Simulation summary

crystal & symmetry & functional & result \\
\hline
YSc2P3 & P-3m1 & r²SCAN & mean ε2 over 800–2500 nm (interband only, no Drude term) 7.3 \\
Rb2SnTeS2 & C2/m & r2SCAN+rVV10 & average QTAIM atomic volume of Rb 30.1 Å3; average QTAIM atomic volume of Sn 21.0 Å3; average QTAIM atomic volume of Te 53.8 Å3; average QTAIM atomic volume of S 38.6 Å3 \\